Computed values

rhombohedral Al₆C₃N₂ (space group No. 166), Rh-on-Al substitution (next to 1 N), 1/24 substitution by r²SCAN (remark: doubtful: the moment doesn't fit the electron count, so bands are partly filled on this k-mesh) -> net spin magnetic moment per cell 2.996 Bohr magnetons, largest atomic spin magnetic moment 1.329 Bohr magnetons